DFT results

hexagonal cesium arsenate (P6₃, No. 173)
functional: HSE06
calculated direct gap E_g,dir: 3.831 eV
VRH shear modulus G: 2.49 GPa
aggregate Young's modulus Y (VRH): 6.69 GPa
C11: 7.44 GPa
C12: 5.55 GPa
C13: 6.89 GPa

C3S2 (Cmce)
functional: r²SCANh
calculated direct gap E_g,dir: 2.892 eV

GeS2 (P42/nmc)
functional: DD-PBE0
calculated direct gap E_g,dir: 2.576 eV

wurtzite cadmium sulfide, -2% uniaxial strain parallel to [112̄0]
functional: RS-DDH
calculated direct gap E_g,dir: 2.222 eV
experiment: unstrained CdS (greenockite, P63mc): band gap = 2.4 eV

trigonal calcium nitride (P3̄m1, No. 164), ε_biax = +2.4% in the (101̄0) plane
functional: TPSSh
calculated direct gap E_g,dir: 2.365 eV
E(ε) − E(0): 2.707 meV atom⁻¹
mean in-plane stress (negative in compression): 1.203 GPa
experiment: unstrained Ca3N2 (α, anti-bixbyite, Ia-3): band gap = 1.55 eV

monoclinic SnPbGe₄S₂Te₄ (Cm, No. 8), ε_biax = -1.5% in the (001) plane
functional: HSE06
calculated direct gap E_g,dir: 0.877 eV
E(ε) − E(0): 2.024 meV atom⁻¹
mean in-plane stress (negative in compression): -0.779 GPa

trigonal CaAu₂Se₂ (P3̄m1, No. 164)
functional: HSEsol
remark: doubtful: the k-points may have missed a band edge, or a crossing of bands
calculated direct gap E_g,dir: 0.201 eV

Rb4SeTe (R-3m), -2.4% biaxial strain in the (11-20) plane
functional: evGW0@r²SCAN
calculated direct gap E_g,dir: 3.746 eV